* RbKS (Pnma, No. 62), $\mathrm{Sr_{K}}$ defect: r²SCAN+rVV10 with HSE06 band edges transition level ε(+/0) measured from the VBM 3.33 eV, transition level ε(+/0) measured down from the CBM 0.08 eV
* AlVO$_4$ (aluminium orthovanadate) (C2/m, No. 12), small electron polaron: r²SCAN polaron binding energy 0.48 eV, E$_c$ − E$_t$ 1.21 eV, structural distortion energy ΔE$_{dist}$ 0.73 eV, barrier height for site-to-site hopping 0.20 eV